Calculated properties

- RhPt₅ (Cmmm), under biaxial strain of +1.5% in the (010) plane: MACE-MPA-0 (machine-learned potential) E(ε) − E(0) 4.087 meV per atom, mean in-plane normal stress in the tension-positive convention 2.683 GPa
- orthorhombic SiS₂, -3% axial strain in the [100] direction: rVV10 E(ε) − E(0) 0.430 meV per atom, applied uniaxial stress (σ > 0 for tension) -0.185 GPa
- MgZr₃ (I4/mmm), +1.5% biaxial strain in (001), no Poisson relaxation: r2SCAN meta-GGA E(ε) − E(0) 5.846 meV per atom, mean in-plane normal stress in the tension-positive convention 2.678 GPa
- zinc-blende GaN (F-43m), +1.5% axial strain in the [111] direction: PET-OMat-S (machine-learned potential) E(ε) − E(0) 2.608 meV per atom, applied uniaxial stress (σ > 0 for tension) 4.883 GPa
- FrCs₄HBr₄ (I4/m), +3% axial strain in the [100] direction: PET-MAD-S 1.6 (machine-learned potential) E(ε) − E(0) 2.183 meV per atom, applied uniaxial stress (σ > 0 for tension) 0.453 GPa
- rutile SnO₂, under biaxial strain of +2% in the (100) plane: DFT (PBEsol) E(ε) − E(0) 7.434 meV per atom, mean in-plane normal stress in the tension-positive convention 4.991 GPa
- ordered In₀.₅Al₀.₅N (R3m), under biaxial strain of +0.8% in the (10-10) plane: r2SCAN meta-GGA E(ε) − E(0) 1.680 meV per atom, mean in-plane normal stress in the tension-positive convention 2.623 GPa
- CsPbCO₃F (P-6m2), +1.5% biaxial strain in (0001), no Poisson relaxation: DFT (PBEsol) E(ε) − E(0) 2.164 meV per atom, mean in-plane normal stress in the tension-positive convention 1.613 GPa
- C54 RuAl₂, under biaxial strain of +0.5% in the (100) plane: rev-vdW-DF2 E(ε) − E(0) 0.808 meV per atom, mean in-plane normal stress in the tension-positive convention 1.830 GPa
- ordered Cs₀.₂₅Rb₀.₅K₀.₂₅H (P4/mmm), under biaxial strain of -1.5% in the (001) plane: DFT (PBEsol) E(ε) − E(0) 1.218 meV per atom, mean in-plane normal stress in the tension-positive convention -0.508 GPa
- CsCl-type RuAl, under biaxial strain of -0.75% in the (110) plane: PET-MAD-S 1.6 (machine-learned potential) E(ε) − E(0) 1.846 meV per atom, mean in-plane normal stress in the tension-positive convention -3.047 GPa
- hexagonal close-packed Al, +1.6% uniaxial deformation along [0001], cell otherwise fixed: DFT (PBEsol) (remark: doubtful) E(ε) − E(0) 2.006 meV per atom
- ordered GaP₀.₂As₀.₆Sb₀.₂ (R3m), +2.25% uniaxial deformation along [11-20], cell otherwise fixed: r2SCAN meta-GGA E(ε) − E(0) 4.781 meV per atom, applied uniaxial stress (σ > 0 for tension) 2.828 GPa
- Al₆Si₅ (R-3c), -2.4% biaxial strain in (0001), no Poisson relaxation: DFT (PBEsol) E(ε) − E(0) 13.10 meV per atom, mean in-plane normal stress in the tension-positive convention -4.807 GPa
- ZnTiN2 (I-42d), +4.5% biaxial strain in the (001) plane, other dimensions held: SG4 E(ε) − E(0) 47.41 meV per atom, mean in-plane normal stress in the tension-positive convention 13.19 GPa
- Cu₂SnCl₆ (R3), under biaxial strain of -1.5% in the (0001) plane: r2SCAN+D3(BJ) E(ε) − E(0) 2.248 meV per atom, mean in-plane normal stress in the tension-positive convention -1.090 GPa